Calculated properties

La2AlSi2 [Immm]; HSE03+SOC; D(E) averaged from about 0.2 eV below to about 0.2 eV above EF: 0.578 states/eV per atom
intermetallic Hf2IrCu [Fm-3m]; hybrid DFT (HSE06); D(E) averaged from about 0.2 eV below to about 0.2 eV above EF: 0.414 states/eV per atom; mean carrier speed at the Fermi energy: 3.870 10⁵ m/s
Sc3GeO [Pm-3m]; hybrid DFT (HSE06); D(E) averaged from about 0.2 eV below to about 0.2 eV above EF: 0.790 states/eV per atom
barium chromium nickel arsenide BaCrNiAs2 [I-4m2], +3.6% (100) biaxial strain; r²SCAN+rVV10 (remark: doubtful); D(E) averaged from about 0.2 eV below to about 0.2 eV above EF: 0.358 states/eV per atom; spin polarisation of the electronic states near the Fermi level: 88.83 %; largest atomic spin magnetic moment: 2.927 μ_B; ΔE vs. the undeformed cell: 22.50 meV/atom; direction-averaged in-plane stress σip (positive for tension): 4.551 GPa
beta-WB, under uniaxial strain of +1% in the [001] direction; DFT (r2SCAN); D(E) averaged from about 0.2 eV below to about 0.2 eV above EF: 0.365 states/eV per atom; mean carrier speed at the Fermi energy: 7.066 10⁵ m/s; ΔE vs. the undeformed cell: 1.307 meV/atom; longitudinal stress in uniaxial tension (+) or compression (−): 4.229 GPa
intermetallic SrMn2Sn2 [I4/mmm]; SCAN+rVV10; D(E) averaged from about 0.2 eV below to about 0.2 eV above EF: 0.287 states/eV per atom; largest atomic spin magnetic moment: 3.998 μ_B
InGa2AsSb2 [P3m1], -1.5% (10-10) biaxial strain; PBEsol+D3; D(E) averaged from about 0.2 eV below to about 0.2 eV above EF: 0.062 states/eV per atom
intermetallic MgPt6Cu [Fm-3m]; DFT (PBEsol) (remark: doubtful); D(E) averaged from about 0.2 eV below to about 0.2 eV above EF: 0.809 states/eV per atom
titanium phosphide TiP [P-6m2]; HISS; D(E) averaged from about 0.2 eV below to about 0.2 eV above EF: 0.162 states/eV per atom; spin polarisation of the electronic states near the Fermi level: 28.20 %; largest atomic spin magnetic moment: 0.708 μ_B
intermetallic Mg2LaZn2 [I4/mmm], -3% (110) biaxial strain; DFT (PBEsol); D(E) averaged from about 0.2 eV below to about 0.2 eV above EF: 0.880 states/eV per atom; direction-averaged in-plane stress σip (positive for tension): -2.991 GPa
tantalum niobium silicide Ta2NbSi2 [P4/mbm]; hybrid DFT (HSE06); D(E) averaged from about 0.2 eV below to about 0.2 eV above EF: 0.460 states/eV per atom
rhodium platinum indium boride Rh2PtInB [P4/mmm]; OFR2 (remark: doubtful: the average over energy may be far from the value at the Fermi level itself, and can even change the other way); D(E) averaged from about 0.2 eV below to about 0.2 eV above EF: 0.176 states/eV per atom
NbPt [Pmma], +1.8% shear strain between [010] and [001]; DFT (r2SCAN); D(E) averaged from about 0.2 eV below to about 0.2 eV above EF: 0.830 states/eV per atom; mean carrier speed at the Fermi energy: 4.181 10⁵ m/s; ΔE vs. the undeformed cell: 1.130 meV/atom; shear stress τ: 1.233 GPa
WMoSiGe3 [Cm], under uniaxial strain of +0.5% in the [100] direction; DFT (PBEsol); D(E) averaged from about 0.2 eV below to about 0.2 eV above EF: 0.211 states/eV per atom; ΔE vs. the undeformed cell: 0.454 meV/atom; longitudinal stress in uniaxial tension (+) or compression (−): 1.866 GPa
intermetallic SrPt2ZnAl [I-4m2]; hybrid DFT (HSE06); D(E) averaged from about 0.2 eV below to about 0.2 eV above EF: 0.322 states/eV per atom
scandium titanium boride Sc2TiB6 [P6/mmm]; LDA (VWN); D(E) averaged from about 0.2 eV below to about 0.2 eV above EF: 0.280 states/eV per atom
Ca2IrZnC [P4/mmm]; SOGGA; D(E) averaged from about 0.2 eV below to about 0.2 eV above EF: 0.449 states/eV per atom
Hf2SiO [P63/mmc]; DFT (LDA); D(E) averaged from about 0.2 eV below to about 0.2 eV above EF: 0.257 states/eV per atom
intermetallic CaNi2AgZn2 [P-3m1], with the lattice vectors of CaAu2AgZn2; DFT (PBEsol); D(E) averaged from about 0.2 eV below to about 0.2 eV above EF: 0.581 states/eV per atom
barium titanium arsenide BaTiAs2 [P63/mmc], +2.4% (0001) biaxial strain; hybrid DFT (HSE06); D(E) averaged from about 0.2 eV below to about 0.2 eV above EF: 0.163 states/eV per atom; direction-averaged in-plane stress σip (positive for tension): 2.357 GPa
intermetallic MgAuPd2 [P4/mmm]; DFT (r2SCAN); D(E) averaged from about 0.2 eV below to about 0.2 eV above EF: 0.455 states/eV per atom; mean carrier speed at the Fermi energy: 5.860 10⁵ m/s
scandium carbide Sc3C2 [R-3m]; AM05; D(E) averaged from about 0.2 eV below to about 0.2 eV above EF: 0.350 states/eV per atom; Drude plasma energy ħω_p averaged over directions: 1.912 eV; bare in-plane plasma frequency ωp,ab: 2.337 eV; unscreened plasma frequency along c: 0.221 eV; ρ × λ (directional average): 38.87 10⁻¹⁶ Ω m²; ρλ figure of merit for basal-plane transport: 26.05 10⁻¹⁶ Ω m²
intermetallic RuAgZnSn [F-43m], with the lattice vectors of RuRhZnSn; HSEsol; D(E) averaged from about 0.2 eV below to about 0.2 eV above EF: 0.409 states/eV per atom; mean carrier speed at the Fermi energy: 7.640 10⁵ m/s
FeCoNi2 [P4/mmm], +1% biaxial strain in the (001) plane; hybrid DFT (HSE06); D(E) averaged from about 0.2 eV below to about 0.2 eV above EF: 0.317 states/eV per atom; spin polarisation of the electronic states near the Fermi level: -48.13 %; largest atomic spin magnetic moment: 3.394 μ_B; ΔE vs. the undeformed cell: 1.032 meV/atom; direction-averaged in-plane stress σip (positive for tension): 1.575 GPa